Formula & Space group & Case & Functional & Remark & Result \\
\hline
the reaction hfac* + N2H4* → Hhfac* + NH2NH* on Cu(111) & - & Hhfac: hexafluoroacetylacetone (enol), hfac: hexafluoroacetylacetonate & r2SCAN+rVV10//rev-vdW-DF2 & not checked against measurements & ΔE$_r$ (each adsorbed species calculated separately) 0.35 eV \\
clean Si(111)-2×2 with adatoms & - & reaction Si2H6(g) → Si2H5* + H* (dissociative adsorption; Si2H5 goes to the Si rest atom and H to the Si adatom) at an adatom and the nearest rest atom (bare Si and bare Si), 1.54 nm² cell & RPBE//r2SCAN+rVV10 & r2SCAN+rVV10 missed its lab check on barriers; a lower path may exist & E$_a$ (relative to the adsorbed state) 0.73 eV; apparent activation energy (TS relative to the separated reactants) 0.91 eV; E$_a$,rev 2.21 eV; overall energy barrier (largest rise from any state to a later one) 0.91 eV \\
wurtzite GaN & - & germanium replacing nitrogen, net spin 2 μB at charge +1 and 1 μB at charge 0 & HISS & the carrier changes its orbital on the way; from an extrapolated curve; such barriers missed their lab check, and real ones can be far lower & E$_b$,n (classical, CC diagram, q = +1 before capture) 1.16 eV; classical hole capture barrier at charge 0 from the configuration coordinate diagram 0.54 eV \\
3C-SiC & F-43m & Mn on Si's site, charge +1, 2 unpaired electrons, no free-carrier scattering, 1e20 defects/cm³ & PBEsol (partly with r2SCAN force constants) + T-matrix and Boltzmann transport & the same calculation in r2SCAN missed its lab check on dopants that give free carriers; the defect's scattering is probably a little low; leaves out scattering by the defect's spin or reorientation; from a small supercell, whose images affect the defect strongly & mean inverse phonon lifetime at 2 THz from defect-induced force-constant changes alone 0.081 ns⁻¹; mean inverse phonon lifetime at 3 THz from defect-induced force-constant changes alone 0.43 ns⁻¹; mean inverse phonon lifetime at 4 THz from defect-induced force-constant changes alone 1.4 ns⁻¹; mean inverse phonon lifetime at 6 THz from defect-induced force-constant changes alone 7.2 ns⁻¹; mean inverse phonon lifetime at 8 THz from defect-induced force-constant changes alone 42 ns⁻¹; mean inverse phonon lifetime at 12 THz from defect-induced force-constant changes alone 46 ns⁻¹ \\